r2SCAN+rVV10 predicts that the reaction [C3H4F3S]* + MoCl5 → Cl* + [C3H4F3S]MoCl4 at a full inhibitor layer of CF3C2H4SH (bound by CF3C2H4SH → C3H4SF3* + ½ H2; 5.6 per nm²) on clean (100)-oriented TiN surface (1.78 nm² supercell) (remark: not checked against measurements; the top may be a constrained point on the way into the layer) has a transition-state energy (relative to the separated reactants) of 2.91 eV.
ωB97M-V//r2SCAN+rVV10 gives the reaction O-H* + Ta(NtBu)(NMe2)3 → O-Ta(NHtBu)(NMe2)3* (Ta(NtBu)(NMe2)3 = (tert-butylimido)tris(dimethylamido)tantalum) at a full inhibitor layer of (dimethylamino)trimethylsilane (bound by SiMe3(NMe2) + H* → SiC3H9* + C2H7N; 2.8 per nm²) on amorphous SiO$_2$ with 4.1 OH/nm² (1.45 nm² supercell) (remark: not checked against measurements; one patch of a glass that a learned potential made; the slab has a lower form) a transition-state energy (relative to the separated reactants) of 1.38 eV, an activation barrier (from the adsorbed state) of 2.17 eV and a reaction energy (from the separated reactants to the adsorbed products) of 0.70 eV.